Computed values

Calculations on barium magnesium copper arsenide (Ba$_3$Mg$_2$Cu$_2$As$_4$) in P$\bar{3}$m1, No. 164 with SevenNet-l3i5+D3(BJ) (machine-learned potential) (remark: without LO-TO splitting) yield a top zone-centre optical mode of 231 cm⁻¹.
With MACE-MPA-0 (machine-learned potential), we obtain for rubidium ruthenium oxide (Rb$_4$RuO$_4$) in C2/m, No. 12 (remark: without LO-TO splitting) a top zone-centre optical mode of 599 cm⁻¹.
Calculations on intermetallic Fe$_4$CuAl$_5$ in P4/mmm, No. 123 with MACE-MPA-0 (machine-learned potential) (remark: without LO-TO splitting) yield a top zone-centre optical mode of 305 cm⁻¹.
Calculations on Ba2AgCuTe2F2 in P-4m2 with SevenNet-l3i5 (machine-learned potential) (remark: without LO-TO splitting) yield a top zone-centre optical mode of 228 cm⁻¹.
Calculations on intermetallic VW$_7$ in P4/mmm, No. 123 with HSE12 (remark: without LO-TO splitting) yield a top zone-centre optical mode of 307 cm⁻¹.
Calculations on intermetallic TaPd in Pm$\bar{3}$m, No. 221 with HISS (remark: without LO-TO splitting) yield a top zone-centre optical mode of 96 cm⁻¹.
With PET-OMat-S (machine-learned potential), we obtain for intermetallic TaNi$_2$Pd in Pmmn, No. 59 (remark: without LO-TO splitting) a top zone-centre optical mode of 244 cm⁻¹.
With DFT (PBEsol), we obtain for intermetallic Pd$_3$Co$_2$ in Cmmm, No. 65 (remark: without LO-TO splitting) a top zone-centre optical mode of 279 cm⁻¹.
Calculations on LiZrPd2 in P63/mmc with DFT (PBEsol) (remark: without LO-TO splitting) yield a top zone-centre optical mode of 457 cm⁻¹.
With SevenNet-l3i5 (machine-learned potential), we obtain for Hf6CuTeSe in P-6 (remark: without LO-TO splitting) a top zone-centre optical mode of 205 cm⁻¹.
Calculations on KVSe2 in P63/mmc with DFT (PBEsol) (remark: without LO-TO splitting) yield a top zone-centre optical mode of 354 cm⁻¹.
With r2SCAN meta-GGA, we obtain for InGeBi in Cm, No. 8 (remark: without LO-TO splitting) a top zone-centre optical mode of 167 cm⁻¹.
Calculations on cesium tin oxide (Cs$_2$Sn$_2$O$_5$) in C2/m, No. 12 with MACE-MPA-0 (machine-learned potential) (remark: without LO-TO splitting) yield a top zone-centre optical mode of 697 cm⁻¹.
Calculations on intermetallic La$_2$FeIr$_4$Ga$_3$ in P$\bar{4}$m2, No. 115 with r2SCAN meta-GGA (remark: not the ground state; without LO-TO splitting) yield a top zone-centre optical mode of 244 cm⁻¹.
Calculations on HgZn$_3$Se$_2$Te$_2$ in Pmm2, No. 25 with DFT (PBEsol) (remark: without LO-TO splitting) yield a top zone-centre optical mode of 206 cm⁻¹.
With PET-OMat-S (machine-learned potential), we obtain for intermetallic VNiGa in P6$_3$/mmc, No. 194 (remark: without LO-TO splitting) a top zone-centre optical mode of 269 cm⁻¹.